DFT results

| Compound | Space group | Case | Functional | Remark | Result |
|---|---|---|---|---|---|
| InGaZnO4 | P2/m | Au on Ga's site, with its cations ordered, net spin 1 μB at charge +1 and 0 μB at charge 0 | DFT-r2SCAN | - | offset ΔQ of the potential energy curve minima for charge states +1 and 0 2.25 amu^½ Å; peak atomic displacement for the +1/0 charge-state pair 0.18 Å |
| HfO2 | Pca21 | Ta on Hf's site, net spin 0 μB at charge -3 and 1 μB at charge -4 | DFT-r2SCAN | - | offset ΔQ of the potential energy curve minima for charge states -3 and -4 7.65 amu^½ Å; peak atomic displacement for the -3/-4 charge-state pair 0.44 Å |
| corundum (Al2O3) | - | substitutional Se impurity at the O site, M_tot = 0 μ_B at q = +6, M_tot = 1 μ_B at q = +5 | HISS | it has rearranged away from the named sites; an unsure charge correction | offset ΔQ of the potential energy curve minima for charge states +6 and +5 4.39 amu^½ Å; peak atomic displacement for the +6/+5 charge-state pair 0.62 Å |
| diamond-cubic Ge | Fd-3m | substitutional Au, M_tot = 0 μ_B at q = -1, M_tot = 1 μ_B at q = -2 | DD-r²SCAN | the spin is unsure | offset ΔQ of the potential energy curve minima for charge states -1 and -2 2.22 amu^½ Å; peak atomic displacement for the -1/-2 charge-state pair 0.08 Å |
| monoclinic ZrO2 | P21/c | Re on Zr's site, net spin 1 μB at charge +2 and 2 μB at charge +1 | DFT-HSE06 | - | offset ΔQ of the potential energy curve minima for charge states +2 and +1 1.91 amu^½ Å; peak atomic displacement for the +2/+1 charge-state pair 0.10 Å |
| beta-Si3N4 | P63/m | N on Si's site, net spin 0 μB at charge -3 and 1 μB at charge -4, in a metastable form at charge -3 | DFT-HSE06 | one charge is never the lowest (negative U); the same atoms are lower as another defect; an unsure charge correction | offset ΔQ of the potential energy curve minima for charge states -3 and -4 3.95 amu^½ Å; peak atomic displacement for the -3/-4 charge-state pair 0.68 Å |
| wurtzite GaN | P63mc | substitutional Fe impurity at the Ga site, M_tot = 5 μ_B at q = 0, M_tot = 4 μ_B at q = -1 | DD-r²SCAN | this level is far from its measurements | offset ΔQ of the potential energy curve minima for charge states 0 and -1 0.89 amu^½ Å; peak atomic displacement for the 0/-1 charge-state pair 0.08 Å |
| Si-I | - | substitutional N, M_tot = 1 μ_B at q = 0, M_tot = 0 μ_B at q = -1 | HISS | - | offset ΔQ of the potential energy curve minima for charge states 0 and -1 1.89 amu^½ Å; peak atomic displacement for the 0/-1 charge-state pair 0.26 Å |
| alpha-quartz SiO2 | P3221 | Si interstitial, spin state with total moment 0 μB for defect charge +4 and 1 μB for defect charge +3, metastable form of the defect at charge +3 | DFT-HSE06 | one charge is never the lowest (negative U); an unsure charge correction | offset ΔQ of the potential energy curve minima for charge states +4 and +3 7.17 amu^½ Å; peak atomic displacement for the +4/+3 charge-state pair 0.65 Å |
| zinc-blende SiGe | F-43m | C on Si's site next to a vacancy of Si, an ordered alloy, net spin 1 μB at charge -1 and 0 μB at charge -2 | DFT-r2SCAN | the spin is unsure; the same atoms are lower as another defect | offset ΔQ of the potential energy curve minima for charge states -1 and -2 2.19 amu^½ Å; peak atomic displacement for the -1/-2 charge-state pair 0.14 Å |
| an N vacancy near the interface of pseudomorphic Al0.25Ga0.75N on GaN(0001) | - | 6.0 Å into the Al0.25Ga0.75N from interface 1, the Ga face, (0001), of GaN against Al0.25Ga0.75N, at a site bonded to 1 Al + 3 Ga | DFT-HSE06 | one site in one model; this method missed its lab check; includes rebonding | total mass-weighted displacement, +3/+1 7.3 amu^½ Å |
| beta-Ga2O3 | - | substitutional N impurity at the O site, oxygen site having 4 gallium neighbours, mean distance 2.01 Å, excess of spin-up over spin-down worth 1 μB at charge 0 and 0 μB at charge -1, charge 0 relaxed to a metastable form | DFT-r2SCAN | - | offset ΔQ of the potential energy curve minima for charge states 0 and -1 2.77 amu^½ Å; peak atomic displacement for the 0/-1 charge-state pair 0.20 Å |
| 4H-SiC | - | substitutional S impurity at the C site, at the h site of C, total magnetic moment 0 μ_B for q = +2 and 1 μ_B for q = +1 | HISS | - | offset ΔQ of the potential energy curve minima for charge states +2 and +1 1.40 amu^½ Å; peak atomic displacement for the +2/+1 charge-state pair 0.23 Å |
| zinc-blende InP | F-43m | substitutional Fe impurity at the In site, M_tot = 5 μ_B at q = 0, M_tot = 4 μ_B at q = -1 | DD-r²SCAN | this level is far from its measurements | offset ΔQ of the potential energy curve minima for charge states 0 and -1 1.29 amu^½ Å; peak atomic displacement for the 0/-1 charge-state pair 0.03 Å |
| HfZrO4 | Pc | Y on Hf's site, net spin 2 μB at charge +1 and 1 μB at charge 0, in a metastable form at charge 0 | DD-r²SCAN | the same atoms are lower as another defect | offset ΔQ of the potential energy curve minima for charge states +1 and 0 3.28 amu^½ Å; peak atomic displacement for the +1/0 charge-state pair 0.15 Å |
| interstitial H near the interface of Si3N4 on Si(001) | - | 1.0 Å into the Si from interface 1, bonded to 1 N at charge +1, bonded to 1 Si at charge -1 | DFT-HSE06 | one site in one model; a metastable level; this method missed its lab check; includes rebonding | total mass-weighted displacement, 0/-1 7.4 amu^½ Å |